Computed values

crystal  symmetry  case  functional  longitudinal elastic constant supplied to AMSET [GPa]
CdTe (cadmium telluride)  -  temperature: 300, bands: hse06, carriers: electrons, doping: 19  strained cells' stresses (r²SCAN)  59
defect chalcopyrite zinc aluminum selenide  -  temperature: 300, bands: hse06, carriers: holes, doping: 19  strained cells' stresses (r²SCAN)  82
NaInS2  R-3m  temperature: 300, bands: hse06, carriers: holes, doping: 19  strained cells' stresses (r²SCAN)  97
AgBI4  #82  temperature: 300, bands: hse06, carriers: holes, doping: 19  strained cells' stresses (r²SCAN+rVV10)  25
Ba3MgGeN4  #52  -  strained cells' stresses (r²SCAN)  114
paratellurite (tellurium dioxide)  -  temperature: 300, bands: hse06, carriers: holes, doping: 19  strained cells' stresses (r²SCAN)  67
HgZn4Te5  #44  temperature: 300, bands: hse06, carriers: electrons, doping: 19  strained cells' stresses (r²SCAN+rVV10)  80
BeO  P42/mnm  temperature: 300, bands: hse06, carriers: holes, doping: 19  strained cells' stresses (r²SCAN)  399
Ge2TeSe  #160  temperature: 600, bands: hse06, carriers: holes, doping: 19  strained cells' stresses (r²SCAN+rVV10)  74
Ba2MgCdTe4  #26  temperature: 300, bands: hse06, carriers: electrons, doping: 19  strained cells' stresses (r²SCAN)  47
PtGeTe  Pca21  temperature: 600, bands: hse06, carriers: holes, doping: 19  strained cells' stresses (r²SCAN+rVV10)  224
Rb2Ca2TeO6  #12  -  strained cells' stresses (r²SCAN)  103